First-principles data

Q: What does r2SCAN+rVV10 give for ZrIn7Ag8Te8Se8 in C2?
A: The formation energy from the elements is -0.41 eV atom⁻¹.

Q: What does r2SCAN meta-GGA give for Ti3CO2 in Fddd?
A: The formation energy from the elements is -2.19 eV atom⁻¹.